DFT results

Calculations on a neutral Ru vacancy (12-fold site) in Zr4Ru7Si6 (space group Im-3m) (34-atom cell) with DFT (r2SCAN) yield an electronic DOS in a window of about ±0.4 eV centered on the Fermi energy of 0.565 states/eV per atom. Calculations on a neutral copper vacancy defect (next to 9 Cu and 3 Mo) in MoCu₅ (space group R-3c, rhombohedral) (36-atom cell) with DFT (r2SCAN) yield an electronic DOS in a window of about ±0.4 eV centered on the Fermi energy of 0.766 states/eV per atom. Calculations on CaLaY₂In₈ (space group R3m, rhombohedral) with DFT (r2SCAN) yield an electronic DOS in a window of about ±0.4 eV centered on the Fermi energy of 0.530 states/eV per atom and an energy relative to the composition-weighted average of CaY₃In₈ and CaLa₃In₈ in their R3m forms of 9.418 meV/atom. With SG4, we obtain for HfIrGe (space group Pnma, orthorhombic) an electronic DOS in a window of about ±0.4 eV centered on the Fermi energy of 0.527 states/eV per atom. Calculations on a neutral Se-on-Te antisite (site 2 of 4) in In6GaTe4Se3 (space group Cm) (42-atom cell) with MS-PBEl yield an electronic DOS in a window of about ±0.4 eV centered on the Fermi energy of 0.380 states/eV per atom. With HISS, we obtain for Zn₃Ga₅ (space group R-3m, rhombohedral) (remark: doubtful) an electronic DOS in a window of about ±0.4 eV centered on the Fermi energy of 0.305 states/eV per atom. With DFT (r2SCAN), we obtain for Hf₆MnAsP (space group P-6, hexagonal) an electronic DOS in a window of about ±0.4 eV centered on the Fermi energy of 0.632 states/eV per atom, a spin polarization near the Fermi level of -1.66 % and a highest spin magnetic moment among all atomic sites of 1.887 μB. With WC, we obtain for Ti6ZnBi (space group P-6m2) an electronic DOS in a window of about ±0.4 eV centered on the Fermi energy of 1.248 states/eV per atom. Calculations on TiV₈Mo₃ (space group P3m1, trigonal) with DFT (r2SCAN) yield an electronic DOS in a window of about ±0.4 eV centered on the Fermi energy of 0.728 states/eV per atom. Calculations on a neutral copper-on-nickel antisite in Ni₂CuSb (space group Fm-3m, cubic) (32-atom cell) with vdW-DF3-opt1 yield an electronic DOS in a window of about ±0.4 eV centered on the Fermi energy of 0.500 states/eV per atom. With DFT-LDA, we obtain for AuCuSn (space group P4/nmm, tetragonal) (remark: doubtful) an electronic DOS in a window of about ±0.4 eV centered on the Fermi energy of 0.334 states/eV per atom. Calculations on bismuth on the sulfur site (4-fold site) in Fe₂AgS₃ (space group Cmce, orthorhombic) (1 in 12) with BEEF-vdW yield an electronic DOS in a window of about ±0.4 eV centered on the Fermi energy of 0.795 states/eV per atom, a spin polarization near the Fermi level of -15.99 %, a net spin magnetic moment per cell of 26.1 μB and a highest spin magnetic moment among all atomic sites of 3.143 μB. With AM05, we obtain for a neutral lanthanum vacancy defect in BaCaLa (space group P4/nmm, tetragonal) (24-atom cell) an electronic DOS in a window of about ±0.4 eV centered on the Fermi energy of 1.344 states/eV per atom. Calculations on Au₃Cu₂ (space group Fmmm, orthorhombic) with vdW-DF3-opt2 yield an electronic DOS in a window of about ±0.4 eV centered on the Fermi energy of 0.290 states/eV per atom. With DFT (PBEsol), we obtain for nickel on the rhodium site in RhPt₂ (space group I4/mmm, tetragonal) (1 in 9) an electronic DOS in a window of about ±0.4 eV centered on the Fermi energy of 1.557 states/eV per atom and a spin polarization near the Fermi level of -3.56 %. Calculations on Au₁₀Zn₂Bi (space group P-1, triclinic) with hybrid DFT (HSE06) yield an electronic DOS in a window of about ±0.4 eV centered on the Fermi energy of 0.283 states/eV per atom.